First-principles data

We ran DFT-LDA on intermetallic CaIrAl₃Ga₃ (P4mm) (remark: doubtful: it includes the strain energy of another functional's geometry) and found that its E_mix (ref. CaIrGa₆ and CaIrAl₆, both P4/mmm) is -33.44 meV atom⁻¹.